Computed values

| compound | space group | system | theory | remark | result |
|---|---|---|---|---|---|
| 3C-SiC | - | B substituting for C (B_C), 3C polytype, charge +1, spin 1, about C3v symmetry, nucleus: B with 4 Si at 1.93 to 2.02 Å, part of the defect and with the most spin | PBEsol on HSE06 geometries | the ground state is unsure | ¹¹B Fermi contact term A_iso 7.70 MHz; dipolar hyperfine coupling T of ¹¹B (A∥ = a_iso + 2T) -7.95 MHz; boron-11 quadrupole coupling constant (QCC) -1.59 MHz; Voronoi spin population of the atom 0.456 electrons |
| monoclinic HfO2 | P21/c | S on O's site, charge -1, spin 1/2, on the O site with 3 Hf at a mean 2.08 Å, about C1 symmetry, nucleus: Hf with 7 O at 2.05 to 2.26 Å, 5.58 Å from the atom with the most spin | DD-PBE0 on HSE06 geometries | hardly checked against measurements for such a metal; the orbital term is left out, and may be large; the isotropic part lacks core polarization | Hf-177 isotropic HFCC 12.7 MHz; dipolar ¹⁷⁷Hf hyperfine coupling constant T (A∥ = a_iso + 2T) -0.31 MHz |
| tetragonal NbP | No. 109 | suspended (112)-oriented film, 0.44 nm in thickness,, 4-atomic-layer slab, asymmetrically terminated, topmost layer Nb | r2SCAN meta-GGA | - | relaxed interlayer spacing d_1,2 (layers numbered from the top, negative as they have exchanged places) -0.298 angstrom; optimized spacing between layers 2 and 3, counted from the top surface 1.866 angstrom; optimized spacing between layers 3 and 4, counted from the top surface 0.869 angstrom |
| gaseous RhCp | - | name: (cyclopentadienyl)rhodium | CCSD(T)//ωB97X-D3(BJ) | not checked against measurements | vertical ionization potential 6.61 eV; adiabatic ionisation energy 6.45 eV; VEA 0.74 eV; electron affinity (adiabatic) 0.76 eV; vertical electron detachment energy of the anion 0.80 eV |
| fluorinated bixbyite In2O3(111), with 3.4 F per nm² | - | ligand transfer F* + HI → I* + HF, which hands I to a top In atom (originally bonded to 3 O and 3 F), 1.78 nm² cell | r2SCAN+rVV10 | this method missed its lab check on barriers | Ea from the adsorbed state 0.56 eV; transition-state energy relative to the separated reactants 0.24 eV; barrier for the reverse step, starting from the adsorbed products 1.99 eV; max_(i<j) (Ej − Ei) along the reaction path, including desorption 1.12 eV |
| SiGe (F-43m) with Bi on 6.25% of the Ge sites (1.5×10²¹ cm⁻³) | - | ordered alloy, periodic array of neutral dopants, at the undoped r2SCAN lattice, no spin-orbit coupling | r2SCAN meta-GGA | not checked against measurements; the sampled k-points may miss some valleys | εF − εc for the undoped host with a jellium background at matched electron concentration 0.361 eV |
| bare cubic TaN(100), distorted | - | Si atom (in Cl2HSi; bonded to H and 2 Cl, and to Ta of the surface) of reacted SiHCl3 (split into Cl2HSi (on Ta) and Cl (on Ta)), coverage 0.65 per nm² | r2SCAN ΔSCF on r2SCAN+rVV10 geometries | not checked against measurements; the thin slab distorts; the surface is metastable, as it has a lower form; the slab is probably too thin, so it may be 0.4 eV off; other products may be lower | work-function-corrected Si 2p3/2 binding-energy shift (φ of the adsorbate-free surface added) relative to Si coordinated by H and 3 Cl in the free SiHCl3 molecule -4.81 eV; initial-state part of the Si 2p3/2 shift (relative to Si bonded to H and 3 Cl in gaseous SiHCl3, after adding the adsorbate-free surface's work function) -1.79 eV; final-state (screening) part of the Si 2p3/2 shift (relative to Si bonded to H and 3 Cl in gaseous SiHCl3, after adding the adsorbate-free surface's work function) -3.02 eV |
| gaseous CrI3 | - | name: chromium triiodide | binary-encounter-Bethe (BEB) theory on Hartree-Fock orbitals with an ωB97M-V threshold | not checked against measurements; its ionization threshold is unsure; Hartree-Fock's electronic state may differ from DFT's | kiz (Maxwellian, Te = 2 eV) 9.8e-16 m³/s; kiz (Maxwellian, Te = 3 eV) 6.9e-15 m³/s; kiz (Maxwellian, Te = 5 eV) 3.8e-14 m³/s; kiz (Maxwellian, Te = 10 eV) 1.6e-13 m³/s |
| CHF2 + O⁻ channel of DEA to gaseous CHF2O | - | parent molecule: difluoromethoxy radical | r2SCAN-D4//ωB97X-D3(BJ) | not checked against measurements | minimum energy thermochemically required for the reaction at 0 K 2.82 eV |
| α-quartz SiO2 | No. 154 | Re substituting for Si (Re_Si), charge -1, spin 2, about C2 symmetry, nucleus: O with 1 Si at 1.57 Å and 1 Re at 1.95 Å, 1.95 Å from the atom with the most spin, mean of 2 alike | HSE06 hybrid DFT | the ground state is unsure | Np↑ − Np↓ in the atom's PAW sphere 0.067 electrons |
| isolated O2 molecule on unsupported graphene with a V6 pore (one hexagon removed) lined by 6 N atoms in place of C | - | - | transition-state theory on RPBE-D3(0) on r2SCAN+rVV10 geometries | not checked against measurements; rough, by a factor of ten or more; no tunnelling | log10 of the number of permeation-barrier crossings per pore per second from feed gas at 1 bar and 25 °C 0.0; log10 of the number of permeation-barrier crossings per pore per second from feed gas at 1 bar and 400 °C 3.0 |
| gas-phase bond fission of SnHF2 yielding SnHF + F | - | - | PBE0-D3(BJ)//ωB97X-D3(BJ) | not checked against measurements | BDE at 0 K 3.47 eV |